Calculations on a recoiling Mo atom in MoS2 (2H polytype, bonded to 6 S, 150-atom cell at 0 K, at r2SCAN+rVV10's lattice, kicked about 3° off [-1010], 38° from pointing at a bonded neighbour, on a line that passes 1.5 Å from the S atom 1.9 Å ahead, one trajectory after a recoil of 42.8 eV) with HSE06 on r2SCAN geometries (remark: not checked against measurements; run without spin, though a magnetic state lies lower) yield a stored energy of the relaxed damage of 9.85 eV.

Calculations on the O primary knock-on atom (PKA) in Mg1 O1 in Fm-3m (PKA bonded to 6 Mg, 184-atom supercell, T = 0 K, recoil about 3° off [211] and 33° from the direction to a bonded neighbor, impact parameter 1.1 Å with the Mg atom 1.8 Å ahead, single trajectory at a PKA energy of 42.8 eV) with RPBE on r2SCAN geometries (remark: not checked against measurements) yield a stored energy of the relaxed damage of 9.92 eV.

Calculations on the O primary knock-on atom (PKA) in Ga1 In1 O4 Zn1 (layered, Ga/Zn ordered, cell edges b < a < c, bound to 1 Ga and 3 In, 182 atoms in the cell, 0 K, PKA direction [-1 0.49 -0.37] (60° from the nearest bond direction), aimed 0.8 Å wide of the Zn atom 3.7 Å ahead, one 20.6 eV recoil trajectory) with PBEsol on r2SCAN geometries (remark: not checked against measurements; may depend on the k-points and the cell's size) yield a stored energy of the relaxed damage of 4.80 eV.

With RPBE on r2SCAN geometries, we obtain for the O primary knock-on atom (PKA) in N2 O1 Si2 (Si2N2O-type structure (a > b > c), 2 Si neighbours, 200 atoms, 0 K, knock-on launched ≈3° from [100], 18° off the nearest bonded-neighbour direction, 0.5 Å impact parameter with the Si atom 1.6 Å ahead, single 35.7 eV recoil) (remark: not checked against measurements) a stored energy of the relaxed damage of 7.76 eV.

Calculations on a recoiling O atom in HfO2 (monoclinic baddeleyite structure, axes a < b < c, β = 99°, bonded to 4 Hf, 192-atom cell at 0 K, kicked along [1 0.58 -0.25], 31° from pointing at a bonded neighbour, on a line that passes 1.0 Å from the O atom 2.8 Å ahead, one trajectory after a recoil of 35.7 eV) with HSE06 on r2SCAN geometries (remark: not checked against measurements) yield a stored energy of the relaxed damage of 5.52 eV.

With r2SCAN molecular dynamics, we obtain for the Ga primary knock-on atom (PKA) in As2 Ga1 In1 (CuAu-ordered zinc blende, PKA bonded to 4 As, 144-atom supercell, 0 K, recoil along [-0.61 -1 0.69], 12° from the nearest bond direction, impact parameter 0.5 Å to the As atom 2.4 Å ahead) (remark: not checked against measurements) a stored energy of the relaxed damage for a recoil energy of 15.7 eV of 5.38 eV and a stored energy of the relaxed damage for a recoil energy of 17.2 eV of 5.93 eV.

With r2SCAN molecular dynamics, we obtain for a recoiling W atom in WS2 (2H polytype, bonded to 6 S, 150-atom cell at 0 K, at r2SCAN+rVV10's lattice, kicked about 3° off the line of one of its bonds, towards that neighbour, 3° from pointing at a bonded neighbour, 130° from the c axis, on a line that passes 0.1 Å from the S atom 2.4 Å ahead) (remark: not checked against measurements) a stored energy of the relaxed damage for a recoil energy of 27.1 eV of 14.67 eV and a stored energy of the relaxed damage for a recoil energy of 29.7 eV of 14.84 eV.

Calculations on the C primary knock-on atom (PKA) in C1 Si1 in P63mc (one simulation of a 51.4 eV primary knock-on atom with 4 bonds to silicon on one of the crystallographically distinct 4H sites, supercell of 192 atoms at 0 K, launched in the [0.45 0.55 -1 0.12] direction, 26° from head-on to a bonded atom, along a line missing the carbon atom 3.0 Å ahead by 0.8 Å) with RPBE on r2SCAN geometries (remark: not checked against measurements) yield a stored energy of the relaxed damage of 8.58 eV.

With DFT-r2SCAN, we obtain for the F primary knock-on atom (PKA) in Al1 F3 (α-AlF3, 2 Al neighbours, 176-atom supercell at 0 K, PKA direction ≈3° from [11-20], 39° from the closest bond direction, impact parameter 0.2 Å with the F atom 4.8 Å ahead, single trajectory at E_PKA = 22.6 eV) (remark: not checked against measurements) a stored energy of the relaxed damage of 5.53 eV.

Calculations on the N primary knock-on atom (PKA) in B1 N1 in F-43m (PKA bonded to 4 B, 184-atom supercell, T = 0 K, recoil about 3° off [111] and 68° from the direction to a bonded neighbor, impact parameter 0.2 Å with the B atom 4.7 Å ahead, single trajectory at a PKA energy of 32.6 eV) with PBEsol on r2SCAN geometries (remark: not checked against measurements) yield a stored energy of the relaxed damage of 13.91 eV.

With RPBE on r2SCAN geometries, we obtain for the Te primary knock-on atom (PKA) in Sb2 Te3 (tetradymite structure, site with 6 Sb neighbours, 140 atoms, T = 0 K, r2SCAN+rVV10 lattice, knock-on along [-0.35 1 -0.65 0.03] at 36° to the closest bond direction, path passing 0.9 Å from the Te atom 4.2 Å ahead, one run, E_PKA = 10.9 eV) (remark: not checked against measurements) a stored energy of the relaxed damage of 1.13 eV.

Calculations on the In primary knock-on atom (PKA) in In1 P1 in F-43m (PKA bonded to 4 P, 144-atom supercell, T = 0 K, recoil about 3° off [-1-1-1] and 68° from the direction to a bonded neighbor, impact parameter 2.2 Å with the P atom 4.4 Å ahead, single trajectory at a PKA energy of 10.9 eV) with PBEsol on r2SCAN geometries (remark: not checked against measurements) yield a stored energy of the relaxed damage of 4.84 eV.